Calculated properties

An atomically thin sheet of antimony phosphide (SbP) (space group R3m, No. 160) (layer count 3) was studied in HSE06+D3(BJ), where its calculated band gap equals 0.00 eV.
Within PBEsol, Hf₂N₅NbZr₂ (space group Imm2, No. 44) is found to have a lattice constant a of 3.175 Å, a lattice constant b of 4.505 Å, a lattice constant c of 15.91 Å, a density of 10.25 g/cm³, a mean distance to the nearest neighbour of 2.228 Å and a shortest distance between two atoms of 2.198 Å.
Within r2SCAN, a Bi dopant on a Sn site (next to 2 Ge and 2 Sn) in ordered Sn₀.₅Ge₀.₂₅Si₀.₂₅ (space group I2₁2₁2₁, No. 24) (substituted fraction x = 1/16) is found to have a lattice constant a of 6.096 Å, a lattice constant b of 6.111 Å, a lattice constant c of 12.06 Å, a mean distance from the doped site to its 4 nearest neighbours of 2.862 Å and a change in volume per atom of 1.230 %.
Si substituting for P (4-fold site) in RbZn4P3 (space group R-3m) (1 in 12) was studied in DD-r²SCANH (remark: doubtful), where its calculated widest gap near the Fermi level equals 0.556 eV, its net spin moment of the cell equals 0.000 μB and its largest spin moment on one atom equals 0.000 μB.
ZrFe10Si2 (space group C2/m) was studied in HSE06, where its density of states within about 0.4 eV of the Fermi level equals 0.391 states/eV per atom, its spin polarisation near the Fermi level equals -23.37 % and its largest spin moment on one atom equals 3.122 μB.
Within PBEsol, a neutral Sn interstitial in Li2SnGeS4 (space group Cm) (32-atom cell) is found to have a calculated widest gap near the Fermi level of 0.641 eV and a calculated gap between filled and empty levels of 0.641 eV.
Within r2SCAN, a neutral vacant Sr site in SrTe₂ (space group I4/mcm, No. 140) (simulation box of 48 atoms) is found to have a mean outward shift of the defect site's first shell of neighbours of -0.004 Å and a largest shift of a host atom of 0.106 Å.
Within vdW-DF2, Bi₆S₄Se₂Te₃ (space group Cm, No. 8) (remark: doubtful: it includes the strain energy of another functional's geometry) is found to have an energy of mixing from Bi2Se2Te and Bi2S2Te in the R3m structure of 4.310 meV/atom.
A Si dopant on a Ga site in GaPtSr (space group P6̄m2, No. 187) (substituted fraction x = 1/8) was studied in HSE06 (remark: doubtful: it includes the strain energy of another functional's geometry), where its substitution energy equals -0.21 eV.
Within r2SCAN, a Cl dopant on a P site in PRh₄Si (space group R3̄m, No. 166) (substituted fraction x = 1/4) is found to have a lattice constant a of 3.936 Å, a lattice constant c of 19.14 Å, a mean distance from the doped site to its 8 nearest neighbours of 2.408 Å and a change in volume per atom of 0.783 %.
Within HSE12s, a (001) film of FeF2 (about 10 Å thick, with Br for the outermost F) is found to have a net moment of 1.33 μB per atom.
Within vdW-DF-C09, a neutral vacant Mo site (site 1 of 3) in Mo₂N₃Ta (space group P3̄1m, No. 162) (36-atom host supercell, chemical potentials taken from the elemental phases) (remark: doubtful: it includes the strain energy of another functional's geometry) is found to have a defect formation energy of 1.32 eV.
Br₅Fr₄Rb (space group Immm, No. 71) was studied in r²SCAN+SOC (remark: doubtful: it includes the strain energy of another functional's geometry), where its energy of formation equals -2.04 eV per atom.
Within r2SCAN, a Bi dopant on a Ge site (site 4 of 5) in Ge₅Sn (space group P6₃mc, No. 186) (substituted fraction x = 1/40) (remark: doubtful) is found to have a substitution energy of 0.88 eV.
CuGeSiTi(100) surface (space group P4/nmm, No. 129) (7.2 Å thick film) was studied in CHGNet 0.3.0 (machine-learned potential), where its surface energy equals 1.02 J/m².
Within r2SCAN, Ge₃Si₃VW₂ (space group I4mm, No. 107) is found to have a density of states within about 0.2 eV of the Fermi level of 0.284 states/eV per atom.
NiPtY(101̄0) surface (space group P6̄2m, No. 189) (11.7 Å thick film) was studied in r2SCAN, where its density of states within about 0.2 eV of the Fermi level equals 0.659 states/eV per atom.
Within r2SCAN, KLaSe₄Si (space group P2₁, No. 4) is found to have a calculated widest gap near the Fermi level of 2.665 eV and a calculated gap between filled and empty levels of 2.665 eV.
Within WC, STi₃ (space group Cmcm, No. 63) (remark: doubtful: it includes the strain energy of another functional's geometry) is found to have an energy of formation of -0.96 eV per atom.
Within r²SCAN+SOC, PtSi₂Ti₂(100) surface (space group P4/mbm, No. 127) (6.2 Å thick film) is found to have a density of states within about 0.2 eV of the Fermi level of 0.604 states/eV per atom.
Within PBEsol, the (110) surface of V4Co5 (space group I4/mmm) (10.7 Å film) is found to have a work function of 4.71 eV.
Within PBEsol, Al₄MnPd₃(110) surface (space group P4/mmm, No. 123) (6.3 Å thick film) is found to have a density of states within about 0.2 eV of the Fermi level of 0.499 states/eV per atom, a spin polarisation near the Fermi level of -9.28 % and a largest spin moment on one atom of 2.934 μB.
Within LDA, the (110) surface of Hf2MoPd (space group Fm-3m) (4.6 Å film) (remark: doubtful: it includes the strain energy of another functional's geometry) is found to have a surface energy of 2.16 J/m².
A neutral vacant Sn site in Ag₆SbSn (space group P4/mmm, No. 123) (simulation box of 32 atoms) was studied in WC, where its density of states within about 0.4 eV of the Fermi level equals 0.297 states/eV per atom.